DFT results

tetragonal ZrV₂ [I4₁/amd, #141], Ti substitutional on Zr (Ti_Zr), -1.2% biaxial strain in the (001) plane, 1/8 doping / PET-OMat-S (machine-learned potential) / energy of substitution: 0.1 eV
α-WO₃ [P4/ncc, #130], Mo substitutional on W (Mo_W), substituted fraction x = 1/8 / LAK (remark: doubtful: it includes the strain energy of another functional's geometry) / energy of substitution: 0.8 eV
hexagonal TaMoSe₄ [P6̄m2, #187], P substitutional on Se (P_Se) (next to 3 Mo), substituted fraction x = 1/16 / PET-OMat-S (machine-learned potential) (remark: doubtful: it includes the strain energy of another functional's geometry) / energy of substitution: 1.1 eV
monoclinic SnGe₂SeTe₂ [Cm, #8], In substitutional on Ge (In_Ge) (site 1 of 2), substituted fraction x = 1/8 / DFT-LDA (remark: doubtful: it includes the strain energy of another functional's geometry) / energy of substitution: -0.4 eV
orthorhombic Co₃NiSi₈ [Fmmm, #69], Ru substitutional on Co (Ru_Co) (site 2 of 2), substituted fraction x = 1/6 / GGA-PBEsol (remark: doubtful: it includes the strain energy of another functional's geometry) / energy of substitution: 0.7 eV
PbGeSi14 [P-42m], In substituting for Si (site 5 of 5), 1 in 28 / PET-OMat-S (machine-learned potential) / energy of substitution: 0.8 eV
TaMoCo4 [F-43m], Au substituting for Co, 1 in 16 / r²SCAN (remark: doubtful: it includes the strain energy of another functional's geometry) / energy of substitution: 1.0 eV
C49 TiSi₂, W substitutional on Ti (W_Ti), substituted fraction x = 1/10 / r²SCAN / energy of substitution: 2.0 eV
monoclinic TiWAl₆ [C2/m, #12], Cd substitutional on Al (Cd_Al) (next to 8 Al, 2 Ti and 2 W), substituted fraction x = 1/18 / r²SCAN / energy of substitution: 1.2 eV
hexagonal MoSiC₂ [P6₃mc, #186], As substitutional on C (As_C) (next to 3 Mo and 1 Si), substituted fraction x = 1/16 / GGA-PBE / energy of substitution: -0.3 eV
monoclinic GeSi₇ [Pm, #6], As substitutional on Ge (As_Ge), substituted fraction x = 1/4 / GGA-PBEsol (remark: doubtful: it includes the strain energy of another functional's geometry) / energy of substitution: 0.4 eV
rhombohedral InGa₅N₆ [R3, #146], C substitutional on N (C_N) (site 2 of 4), substituted fraction x = 1/12 / PBE+D3(BJ) (remark: doubtful: it includes the strain energy of another functional's geometry) / energy of substitution: 3.3 eV
rhombohedral Sc₅N₄P [R3̄m, #166], S substitutional on N (S_N) (site 1 of 2), substituted fraction x = 1/16 / GGA-PBE / energy of substitution: 1.0 eV
cubic Na₃SbO₄ [P4̄3n, #218], Ge substitutional on Sb (Ge_Sb), substituted fraction x = 1/4 / GGA-PBEsol / energy of substitution: 0.7 eV
LiNbO3-type MnSnO₃, Bi substitutional on Sn (Bi_Sn), substituted fraction x = 1/8 / r²SCAN (remark: doubtful: it includes the strain energy of another functional's geometry) / energy of substitution: 2.3 eV
tetragonal BaCaNb₂O₆ [P4mm, #99], Na substitutional on Ca (Na_Ca), substituted fraction x = 1/4 / PET-MAD-S 1.6 (machine-learned potential) / energy of substitution: 1.0 eV
hexagonal Al₂SeS [P6̄m2, #187], Fe substitutional on Al (Fe_Al) (next to 1 Al and 3 S), substituted fraction x = 1/16 / PBE+D3(BJ) / energy of substitution: 2.1 eV
monoclinic PdNiSi₂ [P2₁/m, #11], In substitutional on Pd (In_Pd), substituted fraction x = 1/8 / GGA-PBE / energy of substitution: 2.9 eV
monoclinic Ge₃Si₃N₈ [C2, #5], Ga substitutional on Ge (Ga_Ge) (site 2 of 2), substituted fraction x = 1/6 / DFT-LDA / energy of substitution: 0.8 eV
V2MoO8, Hf substituting for V (site 2 of 2) in a sheet, 1 in 6 / GGA-PBE (remark: doubtful) / energy of substitution: 0.0 eV
rhombohedral Li₂PtOsO₆ [R3̄, #148], vanadium substitutional on Os, substituted fraction x = 1/4 / GGA-PBE (remark: doubtful) / energy of substitution: -4.2 eV
HfSTe [P3m1], Sb substituting for Te, 1 in 9 / SevenNet-0 (machine-learned potential) (remark: doubtful: it includes the strain energy of another functional's geometry) / energy of substitution: 1.3 eV
Re2S3Se [Pm], P substituting for Se, 1 in 4 / PET-MAD-S 1.6 (machine-learned potential) (remark: doubtful: it includes the strain energy of another functional's geometry) / energy of substitution: 0.1 eV
trigonal TiNb₃Al₂C₂ [P3m1, #156], Ge substitutional on Al (Ge_Al) (next to 6 Al, 3 Nb and 3 Ti), substituted fraction x = 1/8 / GGA-PBEsol / energy of substitution: -0.3 eV